Calculated properties

formula & symmetry & functional & result & experiment \\
\hline
Gd$_2$MgO$_4$ & No. 227 & DFT (r2SCAN) & atomic volume 14.9 Å3/atom & - \\
VWN$_3$ & No. 26 & DFT (r2SCAN) & crystallographic density D$_x$ 9.49 g/cc; formation energy ΔE$_{cp}$ relative to the most competing phases 75 meV per atom; crystal binding energy relative to isolated atoms 6.15 eV atom⁻¹; total density of states (TDOS) at E$_F$ 0.02 per eV per atom & - \\
Pt$_2$TiGe & No. 139 & DFT (r2SCAN) & enthalpy of formation -0.71 eV atom⁻¹ & - \\
bismuth orthoniobate & No. 152 & DFT (r2SCAN) & crystallographic density D$_x$ 4.92 g/cc; formation energy ΔE$_{cp}$ relative to the most competing phases 156 meV per atom; crystal binding energy relative to isolated atoms 5.49 eV atom⁻¹ & BiNbO4 (phase not stated): density 7.297 g/cm³ (from XRD lattice parameters) \\
ordered Mg$_{0.5}$Hg$_{0.5}$Se$_{0.5}$S$_{0.5}$ & No. 160 & r²SCAN+rVV10 & crystallographic density D$_x$ 5.44 g/cc; formation energy ΔE$_{cp}$ relative to the most competing phases 99 meV per atom; crystal binding energy relative to isolated atoms 2.96 eV atom⁻¹ & - \\
Chevrel-phase Mo$_3$S$_4$ & - & r²SCAN+DMFT at 600 K with a fixed double counting, paramagnetic & DMFT-calculated electronic gap of the paramagnet 0.0 eV; mass enhancement m*/m from DFT+DMFT 1.09 & band gap 0 eV (Mo6PbS8 type, a metal, no gap) \\
TcMn4OsZn2C & Pmmm & DFT (r2SCAN) & net magnetic moment μ 1.36 μB per atom & - \\
Li$_3$NbO$_3$ & No. 194 & DFT (r2SCAN) & crystallographic density D$_x$ 3.13 g/cc; formation energy ΔE$_{cp}$ relative to the most competing phases 217 meV per atom; crystal binding energy relative to isolated atoms 4.93 eV atom⁻¹ & - \\